- a-In-Ga-O (cation ratio In:Ga = 1:5), In atom (bonded to 6 O; 2.57 Å from the defect) at interstitial H (charge -1; as a hydroxyl; nearest metals Ga at 2.5 Å, In at 2.6 Å, Ga at 2.7 Å, Ga at 3.0 Å and Ga at 3.1 Å): HSE06 on r2SCAN geometries (remark: such values missed their lab check, which had only other elements; a learned potential made the glass; metals trap two of the electrons, and in HSE06 such forms are almost never as stable as charge +1) ¹¹⁵In NQCC (C_Q) 57 MHz
- amorphous InGaZnO4, O atom (neighbours Ga at 1.85 Å (which has 4 O), Ga at 1.87 Å (3 O), Zn at 2.03 Å (4 O); 2.32 Å from the defect) at an O vacancy holding one H (charge -1; as H on metal; the missing O was bonded to 1 In, 1 Ga and 2 Zn; nearest metals Zn at 1.9 Å, Zn at 2.1 Å, In at 2.7 Å, Ga at 2.7 Å and Zn at 3.1 Å): r2SCAN (remark: not checked against measurements; a learned potential made the glass; metals trap two of the electrons, and in HSE06 such forms are almost never as stable as charge +1; without the cell's charged background, about 0.2 eV higher per unit of positive charge; with the core hole its sign may differ) O 1s BE shift (initial state only) vs. mean O BE of the defect-free film -0.16 eV, ΔEB(O 1s, initial state) with respect to the same site in the defect-free cell -0.62 eV
- short-circuited WN(0001)/Hf0.5Zr0.5O2(001)/WN(0001) capacitor with a polar Pca2_1 film and N-terminated electrodes, film thickness 8 cation planes, chemically ordered alloy, NiAs-structured WN strained in-plane to match the film, atomically sharp interfaces, single-domain state, P measured from cubic fluorite: r2SCAN+rVV10 (remark: not checked against measurements; the electrode is strained by up to 7.2%; the relaxation didn't fully converge; an electrode reconstructed) zero-field surface-normal polarization of the local structure at mid-thickness (cubic fluorite taken as P = 0) 73.6 μC/cm2, electric flux density at the center of the film 77.6 μC/cm2, out-of-plane strain ε33 at the film's midplane (reference: bulk at the same in-plane lattice) -0.9 %
- m-HfO2 (001) slab in vacuum (P21/c, 6 cation layers), F substituted for O at 2 F per O, 1 O replaced per 26 Å² on each face: one-shot HSE06 on r2SCAN+rVV10 orbitals and geometries (remark: not checked against measurements; the k-mesh can miss a band edge) χ (bulk CBM, two-surface average) 2.67 eV
- Cl-substituted SnO2 (P42/mnm, O-site dopant fraction x = 2.08%, N_Cl = 1.1×10²¹ cm⁻³), ordered uncharged dopants of point symmetry mm2, r2SCAN-optimized lattice of the undoped material, spin-orbit effects ignored: TASK on r2SCAN geometries (remark: the same calculation in HSE06 missed its lab check; another form is close in energy, and other methods may prefer it) εF − εv 3.836 eV, blue shift of the absorption edge 1.378 eV, electron optical effective mass 0.414 mₑ, unscreened free-carrier plasma energy 1.96 eV
- CH3C(C)C(C)CH2* → CH2C(C)C(C)CH2* + H* on Ru(0001) already carrying 3.9 × 10¹⁴ O adatoms/cm², cell cross-section 1.02 nm^2: optB88-vdW//rev-vdW-DF2 (remark: not checked against measurements; the layer rearranges into a higher form than its reference, and a lower one may exist) reaction energy for separately adsorbed reactants and products 0.36 eV
- clean Mo(110), surface Mo atom (bonded to 10 Mo, and to C and Mo of the adsorbate; level with the adsorbate-free surface's top heavy atom) beside the adsorbed product of the step Mo(CO)6 → Mo(CO)5* + CO*, at a coverage of 0.89/nm²: PBEsol ΔSCF on r2SCAN+rVV10 geometries (remark: its lab check passed, but had no case like this; the product may have lower forms) EB(Mo 3d5/2) (EF = 0, calibrated to one experimental line) 227.68 eV, ΔBE(Mo 3d5/2) vs. the substrate peak -0.22 eV
- wurtzite-structure Zn0.67Mg0.33O with 8.33% of its cation sites occupied by Be, stress-free, single Zn28Mg16Be4O48 special quasirandom structure, collective polarization reversal through the hexagonal-BN-like intermediate: r2SCAN (remark: not checked against measurements) ferroelectric switching energy barrier 82.1 meV per formula unit, energy difference between the reversed and initial states at fixed dopant positions -1.1 meV per formula unit, Ps along c (ΔP/2) 84.1 μC/cm2
- Cl-terminated Si(100)-(2×1) (one Cl per dimer atom), C atom (in CH3; bonded to 3 H, and to Si of the surface) of reacted AlMe2(OiPr) (split into C4H10AlClO (with Cl from the slab, with no bond to the surface) and CH3 (on Si)), at a coverage of 0.85/nm²: HSE06 ΔSCF on r2SCAN+rVV10 geometries (remark: not checked against measurements; other products may be lower) C 1s XPS chemical shift vs. gas-phase DMAI (its C bonded to 3 H and Al) -0.27 eV
- C at the Σ11 (113)[1-10] symmetric tilt grain boundary of fcc Cu, replacing Cu at the most open boundary site, coverage of one solute atom per 0.85 nm²: r2SCAN (remark: this method missed its lab check; the solute relaxes over 1 Å off that site) E_seg relative to an interstitial site in bulk Cu (negative if bound) 0.49 eV
- complex formed between TaI5 and SiCl3 prior to the gas-phase abstraction yielding TaI4 and SiCl3I, calculated as a doublet: r2SCAN-D4//ωB97X-D3(BJ) (remark: not checked against measurements; strong spin-orbit coupling is left out) relative enthalpy at 298 K (vs. separated reactants) -7.3 kJ/mol
- Ir(cyclo[CH2CHCHCHCHCH])(MeCp) adsorbed on Ir(111): rev-vdW-DF2 shortest bond between an Ir atom of the adsorbate and an Ir atom of the surface 2.37 angstrom, minimum adsorbate–surface C–Ir distance 2.12 angstrom, longest C-C bond length in the adsorbate 1.53 angstrom, maximum Ir-C bond length within the adsorbate 2.17 angstrom
- tetragonal Hf2Ni2Sn [P4/mbm, No. 127], r2SCAN lattice parameters and atomic positions: r2SCAN ⟨vF⟩ 5.30 ×10⁵ m/s
- alpha-quartz SiO2, C on the O site, +1 charge state, S = 1/2, symmetry close to C1: r2SCAN on HSE06 geometries (remark: this charge is never the stable one) net unpaired spin on all carbon atoms combined 0.72 electrons, net unpaired spin on all oxygen atoms combined 0.23 electrons, net unpaired spin on all silicon atoms combined 0.05 electrons
- gaseous nHexNH2, name: hexylamine: r2SCAN-D4//ωB97X-D3(BJ) first adiabatic ionization energy 8.08 eV
- rutile TiO2 [P42/mnm], interstitial H, charge 0, spin 1/2, about C1 symmetry, nucleus: Ti with 6 O at 1.97 to 2.12 Å, with the most spin: r2SCAN on HSE06 geometries (remark: not checked against measurements) quadrupole coupling constant eQV_zz/h for titanium-47 11.2 MHz
- gaseous C4F10⁺, doublet, cation of: decafluorobutane: ωB97X-D3(BJ) ZPE 1.448 eV
- cubic Rh [Fm-3m, No. 225], Ti on a lattice site: r2SCAN (remark: not checked against measurements) Ti defect formation energy (reference: elemental bulk Ti) -2.63 eV
- CH3I surface species on a Mo3Si(110) slab with silicon termination: rev-vdW-DF2 ΔZPE of adsorption 0.02 eV, net adsorbate charge (Bader partitioning of the electron density) 0.05 e, ΔΦ upon adsorption (1 adsorbate per 1.35 nm²) -0.53 eV, highest adsorbate normal-mode frequency (harmonic approximation) 3101 1/cm
- CH3C(CH2)NC(CH3)NC(CH3)CH3* on the Ni-terminated δ-Ni2Si(100) surface (axes b < a < c): rev-vdW-DF2 minimum adsorbate–surface C–Ni distance 2.00 angstrom, minimum adsorbate–surface N–Ni distance 1.92 angstrom, minimum adsorbate–surface N–Si distance 1.81 angstrom, longest C-C bond length in the adsorbate 1.53 angstrom, maximum C-N bond length within the adsorbate 1.48 angstrom
- aqueous cleavage of the Si-O bond of Si(OH)2F-OSi(OH)3 (a cluster model of SiO2) by water (helped by NH4⁺), 3 extra explicit H2O, [etchant] = 1 M, associative pathway: ωB97M-V/SMD//B3LYP-D4 (remark: this method missed its lab check) relative electronic energy of the pre-reactive complex (separated reactants set to zero) -70.8 kJ/mol, ΔE‡_el (separated reactants → TS1, Si-O bond formation) -39.1 kJ/mol, ΔEel (separated reactants → INT1 adduct) -45.1 kJ/mol, TS2 electronic energy (H transfer, vs. free reactants) -19.3 kJ/mol, Eel(INT2, adduct) − Eel(separated reactants) -32.7 kJ/mol, electronic energy change from the separated reactants to transition state 3 (hydrogen transfer) -20.1 kJ/mol
- wurtzite AlN, C on the Al site, charge state +1, free-carrier scattering neglected, defect concentration 1 × 10²⁰ cm⁻³, directionally averaged: r2SCAN + T-matrix and Boltzmann transport (remark: this method missed its lab check on dopants that give free carriers; the defect's scattering is probably a little low) κL (300 K, boundary MFP 20 nm) 30.6 W/m-K, κL (300 K, boundary MFP 100 nm) 72.7 W/m-K, κL (300 K, boundary MFP 1000 nm) 149 W/m-K
- dissociative electron attachment to gas-phase Ta(OH) giving OH⁻ and Ta: r2SCAN-D4//ωB97X-D3(BJ) (remark: not checked against measurements; includes a large, rough spin-orbit shift; an atom's spin-orbit lowering may be too small) 0 K thermochemical threshold energy 3.15 eV
- dipolar dissociation (DD) channel e⁻ + PO2 → O⁻ + [PO]⁺ + e⁻ (gas phase): PBE0-D3(BJ)//ωB97X-D3(BJ) (remark: not checked against measurements) 0 K thermochemical threshold energy 12.39 eV